| compound | space group | case | method | remark | result |
|---|---|---|---|---|---|
| ordered Hg₀.₂Zn₀.₈S₀.₆Te₀.₄ | R3m | (11-20) facet, 8.1 Å film | DFT (r2SCAN) | - | electron affinity (EA) 3.95 eV |
| MnFeHfSi₂ | I-4m2 | (100) facet, 7.4 Å film | DFT (LDA) | - | calculated bandgap energy 0.00 eV |
| ordered Hf₀.₅Zr₀.₅SnS₄ | C2/m | neutral hafnium-on-tin antisite, 24-atom cell | hybrid DFT (HSE06) | - | calculated largest spacing between adjacent energy levels near the Fermi level 0.969 eV; calculated highest occupied to lowest unoccupied eigenvalue gap 0.969 eV |
| YRuZn₂ | I4/mmm | neutral zinc vacancy, 32-atom cell, from the pure elements | r²SCAN+rVV10 | - | defect formation enthalpy ΔHf 0.87 eV |
| LuLaO₂ | R-3m | (11-20) facet, 8.4 Å film | r²SCAN+D4 | - | work function Φ 3.01 eV |
| ordered Cs₀.₅K₀.₅ZnAs | P-3m1 | (11-20) facet, 10.5 Å film | hybrid DFT (HSE06) | - | calculated bandgap energy 1.56 eV |
| LuPd₂Si₂ | I4/mmm | neutral silicon vacancy, 25-atom cell, from the pure elements | DFT-PBEsol | - | defect formation enthalpy ΔHf 2.24 eV |
| BaH₂Sn₂O₄ | P2₁/m | lanthanum-on-barium substitution, 1 in 4 | DFT (r2SCAN) | - | M_tot per cell 1 Bohr magnetons; largest atomic spin magnetic moment 0.027 Bohr magnetons |
| Au₆Mg₅Cu₃ | Amm2 | - | DFT-PBEsol | - | formation energy -0.29 eV atom⁻¹ |
| MnCo₂Pd₃Ni₉ | Cm | - | PET-OMat-S (machine-learned potential) | - | Hill shear modulus 78.74 GPa; aggregate Young's modulus Y (VRH) 206.8 GPa; Γ-point frequency of the computational cell's topmost phonon branch 283.8 cm⁻¹; energy of mixing ΔE_mix (reference states: CoPdNi₃ and MnPdNi₃, both in space group R3m) -11.12 meV atom⁻¹; Hill-averaged Poisson ratio 0.313; polycrystalline longitudinal sound velocity 5.543 km/s |
| Cr₂Nb₂C₃Si | P3m1 | manganese-on-chromium substitution (site 2 of 4), 25% Mn | DFT (LDA) | - | density of states within about 0.4 eV of the Fermi energy 0.722 states/eV per atom; spin polarisation near the Fermi level 19.42 %; M_tot per cell 6.077 Bohr magnetons; largest atomic spin magnetic moment 2.174 Bohr magnetons |
| ScSbSe₂Te | - | atomically thin sheet | DFT (r2SCAN) | doubtful | electron affinity (EA) 3.80 eV |
| Ag4Cu | - | (001) film, about 11 Å thick ({103} on the underlying tetragonal axes), with Au for the outermost Ag | BEEF-vdW | - | work function Φ 5.03 eV |
| CuAl₇ | Cm | indium-on-aluminum substitution (next to 8 Al and 4 Cu), 1 in 42 | DFT (r2SCAN) | - | a 5.573 Å; lattice parameter b 18.34 Å; c-axis lattice parameter 2.813 Å; ⟨d⟩ from the doped site to its 12 NNs 2.862 Å; ΔV/V (per-atom volumes) 1.154 % |
| PtSTe | Pm | phosphorus-on-tellurium substitution (site 1 of 4), 1 in 8 | r²SCAN+SOC | doubtful: it includes the strain energy of another functional's geometry | substitution energy 0.19 eV |
| TiPdTe₄ | P-3m1 | lead-on-titanium substitution, 1 in 4 | r²SCAN+SOC | doubtful: it includes the strain energy of another functional's geometry | substitution energy 2.19 eV |